First-principles data

HSE06 on r²SCAN geometries run on a-InGaZnO₄ (cooling rate 3 K/ps), Zn atom (bonded to 5 O; 3.76 Å from the defect) at an O vacancy holding one H (charge -1; as H on metal; the missing O was bonded to 2 Ga and 2 Zn; nearest metals Zn at 1.3 Å, Zn at 1.6 Å, Ga at 2.3 Å, In at 2.8 Å and Ga at 3.2 Å) (remark: such values missed their lab check; a learned potential made the glass; it may ionize in a larger cell; metals trap two of the electrons, and in HSE06 such forms are almost never as stable as charge +1) finished: zinc-67 quadrupolar coupling C_Q = 13.1 MHz